First-principles data

- HfSrCO (space group R3m, no. 160), (11-20) surface, 3.4 Å thick film: PBE nearest-neighbor distance averaged over all atoms 2.158 angstrom, film thickness (nucleus to nucleus) 2.122 angstrom, minimum atomic pair distance r<sub>min</sub> 2.028 angstrom
- NiPtSi<sub>2</sub> (space group Pmn2<sub>1</sub>, no. 31), (010) surface, 5.4 Å thick film: PBE nearest-neighbor distance averaged over all atoms 2.335 angstrom, film thickness (nucleus to nucleus) 4.371 angstrom, minimum atomic pair distance r<sub>min</sub> 2.287 angstrom
- MgAl (space group R-3m), (10-10) surface, 4.4 Å film: PBEsol nearest-neighbor distance averaged over all atoms 2.824 angstrom, film thickness (nucleus to nucleus) 2.739 angstrom, minimum atomic pair distance r<sub>min</sub> 2.747 angstrom
- AuInAsCl (space group Pmn21), (100) surface, 8.1 Å film: PBE nearest-neighbor distance averaged over all atoms 2.524 angstrom, film thickness (nucleus to nucleus) 8.283 angstrom, minimum atomic pair distance r<sub>min</sub> 2.438 angstrom